Simulation summary

Calculations on the reaction Zn(C2H5)(acac)* → Zn(C2H5)* + acac* on Cu(111) (acac: acetylacetonate) with r2SCAN+rVV10//rev-vdW-DF2 (remark: the same calculation in rev-vdW-DF2 missed its lab check) yield a barrier height from the adsorbed reactant to the transition state of 0.32 eV and a transition-state level on the energy profile, with the gas-phase reactant as zero of -1.36 eV.
With PBE0-D3(BJ)//ωB97X-D3(BJ), we obtain for the gas-phase dissociative electron attachment e⁻ + 1,3-C4H6 → CH2CHCHCH + H⁻ (parent molecule: 1,3-butadiene) (remark: not checked against measurements) a thermochemical onset at 0 K of 4.03 eV.
Calculations on an O atom (bonded to 1 In, 1 Ga and 2 Zn; 2.61 Å from the defect) at interstitial H (charge -1; as H on metal; nearest metals In at 1.7 Å, Ga at 1.9 Å, Zn at 2.9 Å, Ga at 3.0 Å and Ga at 3.2 Å) in amorphous oxide with a metal composition of In:Ga:Zn = 3:1:2 with r²SCAN (remark: not checked against measurements; a learned potential made the glass; usually not the lowest form at this charge; without the cell's charged background, about 0.2 eV higher per unit of positive charge; with the core hole its sign may differ) yield an initial-state ΔBE(O 1s) vs. the O mean in the defect-free film of 0.21 eV and a defect-induced initial-state shift in the O 1s binding energy of the same atom of -0.55 eV.
Calculations on the vapor-phase oxidative addition (OA) step RhCl(CO) + CH₄ → RhH(CH₃)Cl(CO) with ωB97X-D3(BJ) yield an activation entropy at 298 K and 1 bar relative to the separated reactants on the singlet surface of -129.0 J/(mol K) and a ΔE_ZPE (singlet TS minus separated reactants) of -0.3 kJ mol⁻¹.
With HSE06, we obtain for Co at an interstitial site in 4H-carborundum (overall spin moment 1 μB when the defect charge is 0, 0 μB when it is -1) (remark: one charge is never the lowest (negative U)) a ΔQ (0/-1) of 0.78 amu^½ Å and a maximum atomic displacement between charge states 0 and -1 of 0.05 Å.
Calculations on the 90-degree Shockley partial in cubic indium monophosphide (InP) (F4̄3m, No. 216) (Burgers vector 1/6⟨112⟩, line along ⟨110⟩, glide plane (111), core structure: glide set, with the single-period reconstruction, dipole array with cores 20 Å apart) with r²SCAN (remark: not checked against measurements) yield a minimum In-P bond length in the P core of 2.50 Å, a d_max(In–P) at the P core of 2.72 Å and a P-P bond length at the P core of 2.24 Å.
With ωB97X-D3(BJ), we obtain for the reactant-complex minimum on the gas-phase potential energy surface for HCl + Si(NH₂)₄ → NH₃ + SiCl(NH₂)₃ (singlet; second reactant: a molecular model of an amino group; surface modeled: silicon nitride) a r_Si–Cl (bond formed during the reaction) of 3.68 Å and a MBO of the Si–Cl bond that forms in the reaction of 0.05.
With r2SCAN ΔSCF on HSE06 geometries, we obtain for a Si atom (bonded to 4 O at 1.59 to 1.62 Å; 4.7 Å into the amorphous SiO2 from the interface at the Si face (0001) of 4H-SiC) in a stack of SiO₂/4H-SiC (polar faces, model 2) (remark: atoms' shifts narrowly missed their lab check; one small model of the interface; the frozen core made Si's shifts 12% too large in test molecules; includes this model's interface dipole) a Si 2p CLS vs. mean BE inside 4H-SiC of 2.46 eV.
Calculations on one Ta atom on free-standing monolayer 1H-MoSe2 with one Mo vacancy with r2SCAN+rVV10 (remark: not checked against measurements; the atom falls into the opening, which then holds it; leaving the opening costs more) yield an activation energy for penetration of the sheet from the site where it lands of 0.00 eV.
Calculations on a Zn substitutional in diamond cubic elemental silicon (Fd3̄m, No. 227) (-1 charge state, S = 1/2, symmetry close to Cs) with DD-PBE0 on HSE06 geometries yield a N↑ − N↓ summed over all Si atoms of 0.89 electrons and a N↑ − N↓ summed over all Zn atoms of 0.11 electrons.
Calculations on off-center Cl on the Al site in TiAl$_2$ (Cmmm) (the 4j Al site, with the a axis shorter than b) with r2SCAN + defect scattering theory (remark: not checked against measurements) yield a Tr(Δρ_0)/(3c) (c → 0) of 41.9 μΩ cm per at.%, an a-axis residual resistivity per atomic percent in the dilute limit of 32.0 μΩ cm per at.%, a b-axis residual resistivity per atomic percent in the dilute limit of 41.1 μΩ cm per at.% and a Δρ_0,c per at.% in the dilute limit of 52.4 μΩ cm per at.%.
Calculations on a surface Ga atom (bonded to 4 O, and to N of the adsorbate; 1.0 Å below the adsorbate-free surface's top heavy atom) beside intact adsorbed SiH3(NMe2) on amorphous InGaZnO₄ with 6.9 OH groups/nm² (at a coverage of 0.86/nm²) with PBEsol ΔSCF on r2SCAN+rVV10 geometries (remark: its lab check passed, but had no case like this; one small patch, and a learned potential made the glass; the surface is metastable, as it has a lower form; partly dissociated, with a bond stretched by over 18%; its calibration, in a metal, may not carry over) yield a Ga 2p3/2 BE (vs. E_vac of the adsorbate-free surface, one-point calibration to experiment) of 1121.71 eV.
Calculations on columnar-ordered Sc-substituted wurtzite AlN (Sc on 41.7% of cation sites, filled columns parallel to the c axis) (unstrained Al₂₈Sc₂₀N₄₈ supercell) with r2SCAN+rVV10 yield a mass density ρ of 3.424 g/cm³, an effective IR-active phonon frequency for E ⊥ c of 602 1/cm and an effective polar phonon frequency (∥ c) of 451 1/cm.
With PBE0-D3(BJ)//ωB97X-D3(BJ), we obtain for the gas-phase dissociative electron attachment e⁻ + GeEt → Ge + C2H5⁻ (remark: not checked against measurements; an atom's spin-orbit lowering may be too small) a thermochemical onset at 0 K of 2.79 eV.
With r2SCAN+rVV10, we obtain for pyrrole adsorbed on bare θ-TaN(0001), ending in Ta (undissociated, 1.12 molecules/nm²) (remark: the surface is metastable, as it has a lower form) a shortest adsorbate–surface C–Ta distance of 2.12 Å, a shortest adsorbate–surface N–Ta distance of 2.11 Å, a largest change in C–C bond distance upon adsorption of 0.179 Å, a largest change in C-N bond length on adsorption of 0.134 Å and a largest change in C-H bond length on adsorption of 0.034 Å.
With r²SCAN, we obtain for interstitial Cu in amorphous Ga₂O₃ (averaged over the lowest-energy site in each cell) (remark: not checked against measurements; a learned potential made the glass) a (2+/+) CTL above the VBM of 1.76 eV.
Calculations on the gas-phase dissociation Sn(OtBu)4 → Sn(OtBu)3 + OtBu with ωB97M-V//ωB97X-D3(BJ) (remark: not checked against measurements) yield a bond dissociation energy at 0 K of 3.40 eV.
With ωB97X-D3(BJ), we obtain for gaseous HfF2(NMe2)2⁺ (doublet, cation of: bis(dimethylamido)difluorohafnium) a min. Hirshfeld spin pop., single NMe2 ligand of 0.17 and a maximum spin population on an individual dimethylamide ligand from Hirshfeld analysis of 0.86.
With rev-vdW-DF2 + harmonic transition-state theory, we obtain for outward N diffusion at Mo(110) (1.8 nitrogen atoms per square nanometer, reaching the best surface site from the best buried site no deeper than 2.15 Å) a log₁₀ rate constant (s⁻¹) at 200 °C of 9.7, a log₁₀ rate constant (s⁻¹) at 300 °C of 10.2 and a log₁₀ rate constant (s⁻¹) at 400 °C of 10.6.
Calculations on a Hf atom (in C6H18HfN3; bonded to 3 N, and to O and 2 Ru of the surface) of the adsorbed product of the step Hf(NMe2)4 → Hf(NMe2)3* + NMe2* on (2×2)-O/Ru(0001) (0.25 ML, hcp hollow) (at a coverage of 0.99/nm²) with r2SCAN+rVV10 (remark: the product may have lower forms) yield a d_min(Hf–N) of 2.05 Å, a largest bond length d(Hf–N) of 2.13 Å, an adsorbate–substrate bond distance d(Hf–O) of 2.12 Å, a shortest Hf–Ru bond length to the surface of 2.74 Å, a maximum Hf–Ru bond distance to the substrate of 3.41 Å and a Δz above the uppermost heavy atom of the adsorbate-free surface of 1.4 Å.
With transition-state theory on optB88-vdW//r2SCAN+rVV10, we obtain for the reaction HfCl4 → HfCl3* + Cl* at a full inhibitor layer of trimethoxy(propyl)silane (bound by Si(nPr)(OMe)3 + H* → SiC5H13O2* + CH4O; 2.5 per nm²), less one molecule per cell, on amorphous HfO₂ with 6.7 OH/nm² (10 Pa gas pressure, 1.19 nm² cell) (remark: not checked against measurements; from a constrained structure, not a true saddle; one patch of a glass that a learned potential made; with estimated vibrations) a log10 of the first-order rate constant for reaction of the adsorbed species, in s⁻¹, at 250 °C of 4.1.
With HSE06 + Boltzmann transport with a constant mean free path, we obtain for tetragonal Ni₂LaSi₂ (I4/mmm, No. 139) (cell and coordinates from the r²SCAN meta-GGA) (remark: not checked against measurements) an orbital MR (B ⊥ I, Bλ = 100 T nm, three-axis average) of 0.95 %, an orbital MR (B ⊥ I, Bλ = 1000 T nm, three-axis average) of 18 %, an ordinary (orbital) longitudinal magnetoresistance averaged over three axes at a field–mean-free-path product of 100 T nm of 0.37 % and an ordinary (orbital) longitudinal magnetoresistance averaged over three axes at a field–mean-free-path product of 1000 T nm of 7.0 %.
Calculations on Cd-doped wurtzite ZnO with Cd on 25% of cation sites (σ = 0, single SQS configuration, Zn₃₆Cd₁₂O₄₈) with LDA (remark: not checked against measurements; the gap is narrow, which makes responses unsure) yield a k_t² of 9.0 %.
With HSE06 on r2SCAN geometries, we obtain for an In atom (neighbours O at 2.04, 2.05, 2.10 and 2.28 Å; nearest metal Ga at 3.07 Å; 2.33 Å from the defect) at an O vacancy holding one H (charge 0; as H on metal; the missing O was bonded to 3 In and 1 Ga; nearest metals In at 1.6 Å, Ga at 2.2 Å, In at 2.3 Å, In at 3.3 Å and Ga at 3.6 Å) in In-Ga-O in the amorphous phase (In:Ga at. ratio 1:1) (remark: a learned potential made the glass; this form is never the stable one in HSE06) a s contribution to the local spin moment in the PAW sphere of 0.029 electrons, an atomic p spin population (PAW sphere) of 0.035 electrons and a d-orbital spin population in the atom's PAW sphere of 0.014 electrons.